| formula | space group | case | theory | remark | result |
|---|---|---|---|---|---|
| IrRhGe4 (110) surface | I41/amd | film 4.2 angstroms in thickness | LDA | doubtful: it includes the strain energy of another functional's geometry | surface energy 1.30 J/m² |
| SrAu4ZnIn | I-4m2 | - | EV93 | - | density of states within about 0.4 eV of the Fermi level 0.330 states/eV per atom |
| Ta3In2Se6 | R32 | - | PET-OMat-S (machine-learned potential) | without LO-TO splitting | highest zone-center phonon frequency 256 cm⁻¹ |
| RbKCaH4 (100) surface | I4mm | film 6.6 angstroms in thickness | HSE12s | doubtful: it includes the strain energy of another functional's geometry | surface energy 0.28 J/m² |
| ScAl5N6 | P3m1 | Si at the Al position (site 1 of 5), on 1 of 20 sublattice sites | HSE | - | substitution energy 1.88 eV |
| LiP | P21/c | (010) surface, 4.9 Å film | LDA | doubtful: it includes the strain energy of another functional's geometry | surface energy 0.72 J/m² |
| Co4Ni | I4/m | - | optB88-vdW+SOC | - | net magnetic moment 1.39 μB per atom |
| ordered W0.5Mo0.5Al5 | P312 | - | GAM | - | density of states within about 0.4 eV of the Fermi level 0.194 states/eV per atom |
| Mg3Zr4 | P63/m | (0001) surface, 7.5 Å film | rev-vdW-DF2 | - | work function 4.13 eV |
| Ta4Rh3 | P6/mmm | neutral interstitial O, Ta-rich case, periodic cell with 28 atoms | r2SCAN+D3(BJ)-ATM | doubtful: it includes the strain energy of another functional's geometry | formation energy -2.88 eV |
| Sr2ScO3F | P4/nmm | - | HSE | - | calculated smallest direct gap 5.519 eV |
| Ni5Si (10-10) surface | P-62m | film 14.7 angstroms in thickness | LDA | - | density of states within about 0.2 eV of the Fermi level 1.538 states/eV per atom |
| Nb5S2 | P-1 | neutral S-on-Nb antisite (13-fold site), Nb-rich case, periodic cell with 28 atoms | GGA-PBEsol | - | formation energy 2.48 eV |
| Au6Sn2BiSb3 | Amm2 | - | HSE | - | formation energy -0.02 eV per atom |
| Pt9CuSn2 | P4/mmm | neutral vacancy on the Sn sublattice, relative to the pure elements, supercell of 24 atoms | r²SCAN | - | formation energy 2.53 eV |
| EuRu2Si2 | I4/mmm | - | optB86b-vdW+U | - | net magnetic moment 1.43 μB per atom |
| Mg3Y3PdCuGa | P3 | neutral Ga-on-Mg antisite, relative to the pure elements, supercell of 27 atoms | r²SCAN | - | formation energy -0.77 eV |
| ordered K0.5Na0.5TlO (010) surface | Cm | film 5.3 angstroms in thickness | r2SCAN+D3(BJ)-ATM | - | ionization potential 3.43 eV |
| Mg2ScCu9 | C2/m | neutral Cu-on-Mg antisite, simulation box of 36 atoms | HSE | - | density of states within about 0.4 eV of the Fermi level 0.357 states/eV per atom |
| Co5CuAl6 | Cmmm | Mn at the Co position (site 3 of 3), x_Mn = 20% | BEEF-vdW | - | density of states within about 0.4 eV of the Fermi level 0.540 states/eV per atom; spin polarisation near the Fermi level 5.89 %; net spin moment of the cell 0.431 μB; largest spin moment on one atom 0.289 μB |
| Pd3CuGa2 (101) surface | P4/mmm | film 11.7 angstroms in thickness | v2-sregTM | - | density of states within about 0.2 eV of the Fermi level 0.364 states/eV per atom |
| Mn5Co2 | C2/c | - | MEAM (force field) | - | shear modulus (Hill average) 43.44 GPa; Young's modulus (Hill average) 119.3 GPa; Poisson's ratio (Hill average) 0.373; longitudinal speed of sound in a polycrystal 5.218 km/s; transverse speed of sound in a polycrystal 2.349 km/s; elastic Debye temperature 346.2 K |
| Li2BaSiSTeSe2 | Cm | - | PET-OMat-S (machine-learned potential) | - | formation energy -1.18 eV per atom |
| Cd2HgSSe2 | P3m1 | - | HISS | - | mean electron effective mass 0.10 electron masses |